Simulation summary

PET-MAD-S 1.6 (machine-learned potential) gives Cd1 N2 Si1 (I-42d) a minimum optical phonon frequency ω_min at the Γ point (imaginary modes negative) of 125.9 1/cm.

r2SCAN gives Hg3 Mg1 S2 Se2 (Cmm2) a hole eff. mass (directional harmonic avg.) of 0.179 m₀.